Computed values

At the MACE-MPA-0 (machine-learned potential) level, Sr2Sb2O2S3 (#12) (-2.4% (001) biaxial strain) shows an energy relative to the unstrained cell of 7.462 meV/atom and a mean in-plane stress, positive in tension of -2.304 GPa. At the r2SCAN+D3(BJ) level, rhombohedral ZIS ((0001)-plane biaxial strain: +1.5%, cell clamped out of plane) shows an energy relative to the unstrained cell of 4.901 meV/atom and a mean in-plane stress, positive in tension of 2.242 GPa. According to non-SCC DFTB (tight binding), beta-cristobalite silicon dioxide (#122) (uniaxial [110] strain of -2%) has an energy relative to the unstrained cell of 0.836 meV/atom and a uniaxial stress, positive in tension of -0.945 GPa. According to PBEsol, BaPbF6 (R-3) (+4.5% shear strain between [1-100] and [0001]) has an energy relative to the unstrained cell of 1.396 meV/atom and a shear stress of 0.667 GPa. According to BEEF-vdW, ZnCaBaCs2Se4 (#8) (+3% (010) biaxial strain) has an energy relative to the unstrained cell of 5.861 meV/atom and a mean in-plane stress, positive in tension of 0.803 GPa. According to MEAM (force field), L12 Co3Ti ((111)-plane biaxial strain: -3.6%, cell clamped out of plane) has an energy relative to the unstrained cell of 47.98 meV/atom and a mean in-plane stress, positive in tension of -19.98 GPa. At the PBEsol level, HgCd4SeTe4 (#82) (uniaxial [110] strain of +1.2%) shows an energy relative to the unstrained cell of 0.483 meV/atom and a uniaxial stress, positive in tension of 0.395 GPa. At the PBEsol level, AgBC4N4 (silver tetracyanoborate) (#215) (uniaxially strained by +2.25% along [111], zero transverse strain) shows an energy relative to the unstrained cell of 1.488 meV/atom and a uniaxial stress, positive in tension of 1.143 GPa. At the r²SCAN level, wakefieldite (yttrium orthovanadate) (+1.5% shear, axes [001] and [100]) shows an energy relative to the unstrained cell of 0.460 meV/atom and a shear stress of 0.739 GPa. At the PBEsol0 level, c-titanium(IV) sulfide (-2.25% (110) biaxial strain) shows an energy relative to the unstrained cell of 8.640 meV/atom and a mean in-plane stress, positive in tension of -3.223 GPa. At the CHGNet 0.3.0 (machine-learned potential) level, HP-bismuth(III) oxide ((10-10)-plane biaxial strain: +1.6%, cell clamped out of plane) shows an energy relative to the unstrained cell of 1.536 meV/atom and a mean in-plane stress, positive in tension of 0.757 GPa. According to SevenNet-0 (machine-learned potential), barium zinc fluoride (Ba2ZnF6) (#164) (uniaxially strained by +1.5% along [0001], zero transverse strain) has an energy relative to the unstrained cell of 1.108 meV/atom and a uniaxial stress, positive in tension of 1.518 GPa. According to r²SCAN, Pb2RbCsSTe2 (#8) (+5.4% shear, axes [001] and [010]) has an energy relative to the unstrained cell of 2.647 meV/atom and a shear stress of 0.344 GPa. At the PET-OMat-S (machine-learned potential) level, sodium strontium lead chloride (Na2SrPbCl6) (#146) (+3.38% shear, axes [11-20] and [1-100]) shows an energy relative to the unstrained cell of 0.862 meV/atom and a shear stress of 0.264 GPa. At the PET-OMat-S (machine-learned potential) level, Ca2Ge (dicalcium germanide) (#225) (+1.5% (001) biaxial strain) shows an energy relative to the unstrained cell of 3.464 meV/atom and a mean in-plane stress, positive in tension of 1.167 GPa. According to GFN1-xTB (tight binding), Ga2Al2As3Sb (Cmm2) (+3% uniaxial strain along [010], other dimensions held) has an energy relative to the unstrained cell of 6.389 meV/atom and a uniaxial stress, positive in tension of 2.791 GPa. According to LDA, sodium rubidium thallium fluoride (NaRb2TlF6) (#148) (-0.75% (0001) biaxial strain) has an energy relative to the unstrained cell of 0.381 meV/atom and a mean in-plane stress, positive in tension of -0.512 GPa. At the r²SCAN level, rock-salt indium(III) nitride (#225) (uniaxial [110] strain of -3%) shows an energy relative to the unstrained cell of 10.98 meV/atom and a uniaxial stress, positive in tension of -9.524 GPa. According to PET-MAD-S 1.6+D3(BJ) (machine-learned potential), 1T-hafnium diselenide (#164) (+3.6% shear, axes [1-100] and [11-20]) has an energy relative to the unstrained cell of 4.820 meV/atom and a shear stress of 1.697 GPa. At the PET-OMAD-S (machine-learned potential) level, GaInPAs (#156) (+0.8% (10-10) biaxial strain) shows an energy relative to the unstrained cell of 1.169 meV/atom and a mean in-plane stress, positive in tension of 0.963 GPa. At the LDA level, ordered In0.5Al0.5Sb (#160) ((0001)-plane biaxial strain: +1.5%, cell clamped out of plane) shows an energy relative to the unstrained cell of 5.338 meV/atom and a mean in-plane stress, positive in tension of 1.745 GPa. At the TM level, rutile stannic oxide (#136) (+1% (100) biaxial strain) shows an energy relative to the unstrained cell of 1.703 meV/atom and a mean in-plane stress, positive in tension of 2.524 GPa. At the LDA level, 3R-indium monoselenide (uniaxial [11-20] strain of -2.4%) shows an energy relative to the unstrained cell of 3.043 meV/atom and a uniaxial stress, positive in tension of -1.466 GPa. According to PBEsol, rubidium gold hydride (Rb2AuH5) (#107) (+2.4% (001) biaxial strain) has an energy relative to the unstrained cell of 1.472 meV/atom and a mean in-plane stress, positive in tension of 0.501 GPa.